DFT results

When Y4N2Br3Cl3 [Cm] is calculated with DFT (LDA), the ΔH_mix relative to Y2NCl3 (C2/m) and Y2NBr3 (C2/m) is 0.299 meV per atom.